Computed values

When trigonal Ac2SiBr2 (space group No. 164) is calculated with rVV10 (remark: without LO-TO splitting), the highest optical phonon frequency at Γ is 250 cm⁻¹.

We ran EAM (force field) on monoclinic FePtNi (space group No. 5) (remark: without LO-TO splitting) and found that its highest optical phonon frequency at Γ is 266 cm⁻¹.

When Ag4Si (space group P-421c) is calculated with PET-OMat-S (machine-learned potential) (remark: without LO-TO splitting), the highest optical phonon frequency at Γ is 320 cm⁻¹.

When Al2AsSb (space group P3m1) is calculated with PET-OMat-S+D3(BJ) (machine-learned potential) (remark: without LO-TO splitting), the highest optical phonon frequency at Γ is 368 cm⁻¹.

When trigonal AuCuSnBi (space group No. 156) is calculated with GGA-PBEsol (remark: without LO-TO splitting), the highest optical phonon frequency at Γ is 198 cm⁻¹.

When trigonal RbScGeCl6 (space group No. 149) is calculated with GGA-PBEsol (remark: without LO-TO splitting), the highest optical phonon frequency at Γ is 309 cm⁻¹.

When Al4PAsSb2 (space group Cm) is calculated with MACE-MPA-0 (machine-learned potential) (remark: without LO-TO splitting), the highest optical phonon frequency at Γ is 383 cm⁻¹.

We ran SevenNet-l3i5 (machine-learned potential) on tetragonal Y5Bi4Se (space group No. 87) (remark: without LO-TO splitting) and found that its highest optical phonon frequency at Γ is 138 cm⁻¹.

We ran SevenNet-0 (machine-learned potential) on CoCuIn3 (space group P3m1) (remark: without LO-TO splitting) and found that its highest optical phonon frequency at Γ is 190 cm⁻¹.

We ran PET-OMat-S (machine-learned potential) on orthorhombic Hf6In5Sb (space group No. 65) (remark: without LO-TO splitting) and found that its highest optical phonon frequency at Γ is 162 cm⁻¹.

When monoclinic Au8In (space group No. 12) is calculated with r²SCAN (remark: without LO-TO splitting), the highest optical phonon frequency at Γ is 133 cm⁻¹.

We ran PET-OMat-S (machine-learned potential) on Pd3Au2AgSn6 (space group C2/m) (remark: without LO-TO splitting) and found that its highest optical phonon frequency at Γ is 180 cm⁻¹.

When trigonal AgCuAl3 (space group No. 164) is calculated with EAM (force field) (remark: without LO-TO splitting), the highest optical phonon frequency at Γ is 289 cm⁻¹.

When cubic MgAuIn (space group No. 216) is calculated with GGA-PBEsol (remark: without LO-TO splitting), the highest optical phonon frequency at Γ is 208 cm⁻¹.

We ran GGA-PBEsol on orthorhombic BaSr2O3 (space group No. 71) (remark: without LO-TO splitting) and found that its highest optical phonon frequency at Γ is 345 cm⁻¹.

We ran GGA-PBEsol on rhombohedral TiCuAl2 (space group No. 166) (remark: without LO-TO splitting) and found that its highest optical phonon frequency at Γ is 336 cm⁻¹.

We ran PET-OMat-S (machine-learned potential) on Pd2Au4In3 (space group C2/c) (remark: without LO-TO splitting) and found that its highest optical phonon frequency at Γ is 155 cm⁻¹.

We ran GGA-PBEsol on tetragonal KNa2CrO4 (space group No. 121) (remark: without LO-TO splitting) and found that its highest optical phonon frequency at Γ is 802 cm⁻¹.

We ran GGA-PBEsol on Ba2SnBi2 (space group Cmc21) (remark: without LO-TO splitting) and found that its highest optical phonon frequency at Γ is 134 cm⁻¹.

We ran GGA-PBEsol on orthorhombic V3C (space group No. 59) (remark: without LO-TO splitting) and found that its highest optical phonon frequency at Γ is 794 cm⁻¹.

When TiMn2Pt3 (space group Cmmm) is calculated with SevenNet-0 (machine-learned potential) (remark: not the ground state; doubtful: it relaxed to a cell whose proportions differ from the given one's by over 8%; without LO-TO splitting), the highest optical phonon frequency at Γ is 224 cm⁻¹.

We ran PET-OMat-S (machine-learned potential) on monoclinic ZrNbNiSi2 (space group No. 12) (remark: without LO-TO splitting) and found that its highest optical phonon frequency at Γ is 420 cm⁻¹.

When CoAlF6 (space group R-3) is calculated with GGA-PBEsol (remark: without LO-TO splitting), the highest optical phonon frequency at Γ is 641 cm⁻¹.

We ran MACE-MPA-0 (machine-learned potential) on LaCo2SiP (space group I4mm) (remark: without LO-TO splitting) and found that its highest optical phonon frequency at Γ is 336 cm⁻¹.

We ran SevenNet-0 (machine-learned potential) on tetragonal V4CrMn3 (space group No. 123) (remark: without LO-TO splitting) and found that its highest optical phonon frequency at Γ is 303 cm⁻¹.

We ran GGA-PBEsol on orthorhombic FrNa2P (space group No. 59) (remark: without LO-TO splitting) and found that its highest optical phonon frequency at Γ is 225 cm⁻¹.

When tetragonal V4W3Mn (space group No. 123) is calculated with PET-OMat-S (machine-learned potential) (remark: without LO-TO splitting), the highest optical phonon frequency at Γ is 336 cm⁻¹.

When rhombohedral InSnSb (space group No. 160) is calculated with GGA-PBEsol (remark: without LO-TO splitting), the highest optical phonon frequency at Γ is 131 cm⁻¹.

We ran MACE-MPA-0 (machine-learned potential) on tetragonal BaAu2GaSi (space group No. 129) (remark: without LO-TO splitting) and found that its highest optical phonon frequency at Γ is 246 cm⁻¹.

We ran MACE-MPA-0 (machine-learned potential) on trigonal Hf2VCN2 (space group No. 156) (remark: without LO-TO splitting) and found that its highest optical phonon frequency at Γ is 505 cm⁻¹.

We ran PET-OMat-S (machine-learned potential) on cubic YFeF6 (space group No. 225) (remark: without LO-TO splitting) and found that its highest optical phonon frequency at Γ is 604 cm⁻¹.

We ran MACE-MPA-0 (machine-learned potential) on hexagonal Nb4B2SnAs (space group No. 187) (remark: without LO-TO splitting) and found that its highest optical phonon frequency at Γ is 490 cm⁻¹.